Q: What does r2SCAN give for the (100) surface of Mo4NH2 (Pbam)?
A: The surface formation energy is 2.3 J/m².

Task: estimate the r²SCAN+rVV10 result for PmScSiO5 (P-1) (remark: 4f moments left out).
Answer: magnetic moment 0.0 Bohr magnetons per atom